First-principles data

When an Al dopant on a Zn site (Al(Zn)) (site 1 of 3) in zinc(II) selenide (space group R3m, rhombohedral) (1 of 12 replaced) is calculated with OFR2 (remark: doubtful: it includes the strain energy of another functional's geometry), the substitution energy is 1.24 eV. When HfFePtAl (space group F-43m, cubic) is calculated with r²SCAN, the volume is 15.2 Å³ per atom. We ran r2SCAN+rVV10 on the Zr2CoGa (010) surface (space group P21/m, monoclinic) (5.6 Å slab) and found that its work function is 3.98 eV. We ran r²SCAN on Zn substituting for Ga in AgCuGa (space group P-6m2) (1 in 12) (remark: doubtful) and found that its substitution energy is -0.30 eV. When a neutral Mg monovacancy (V(Mg)) (site 2 of 2) in Mg3Ag12Al (space group P4/mmm, tetragonal) (32 atoms per supercell) is calculated with r²SCAN, the density of states within about 0.4 eV of the Fermi level is 0.280 states/eV per atom. When the (110) surface of Cs2MnBr6 (space group Fm-3m) (11.2 Å film) is calculated with BLYP, the electron affinity is 5.03 eV. We ran PET-OMat-S (machine-learned potential) on Mn3Si2 (space group R-3m, rhombohedral) and found that its bulk modulus is 141 GPa. We ran GGA-PBEsol on Y6RuIn2 (space group P31m, trigonal) and found that its density of states within about 0.4 eV of the Fermi level is 1.216 states/eV per atom. We ran HSE on Mg3HfTiMnN6 (space group C2, monoclinic) and found that its net moment is 0.25 μB per atom. We ran GGA-PBEsol on a Ga dopant on a Ge site (Ga(Ge)) (site 6 of 8) in SnGe8Si3 (space group P1, triclinic) (1 of 16 replaced) and found that its substitution energy is 0.21 eV. When a neutral W vacancy (site 2 of 2) in W2TiMoTe8 (space group P3m1) (36-atom cell, from the pure elements) is calculated with r²SCAN (remark: doubtful: it includes the strain energy of another functional's geometry), the defect formation energy is 3.14 eV. We ran r2SCAN+rVV10 on Co substituting for C in Ag2CO3 (space group P21/m) (1 in 6) (remark: doubtful: the moment doesn't fit the electron count, so bands are partly filled on this k-mesh) and found that its net spin moment of the cell is 4 μB and its largest spin moment on one atom is 2.724 μB.